First-principles data

Within rev-vdW-DF2, GaAl₂BN₄ (Pmm2) is found to have an a of 2.992 angstrom, a b-axis lattice constant of 6.840 angstrom, a c-axis length of 5.281 angstrom, a density of 2.927 g cm⁻³, a mean nearest-neighbour (NN) spacing of 1.677 angstrom and a min. B–1NN distance of 1.476 angstrom.
Within DFT (PBE), CoFeNi2 (P4mm) (+1% uniaxial strain along [001]) is found to have an a of 2.480 angstrom, a c-axis length of 7.241 angstrom, a density of 8.657 g cm⁻³, a mean nearest-neighbour (NN) spacing of 2.476 angstrom, a min. Ni–1NN distance of 2.471 angstrom and a distance from nickel to the furthest atom in its first coordination sphere of 2.525 angstrom.
Within SevenNet-0 (machine-learned potential), SnZn₂CdO₄ (Pm) is found to have a modulus of rigidity (Hill average) of 20.97 GPa, an aggregate Young's modulus Y (VRH) of 57.37 GPa, a Poisson's ratio (Voigt–Reuss–Hill average) of 0.368, a polycrystalline longitudinal sound velocity of 4.035 km/s, a S-wave velocity of the polycrystalline material of 1.844 km/s and a Debye temperature (elastic) of 254.7 K.
Within PET-OMat-S (machine-learned potential), WNbAl₁₀ (P312) (-3% uniaxial strain along [0001]) is found to have a V/N of 15.6 Å^3/atom.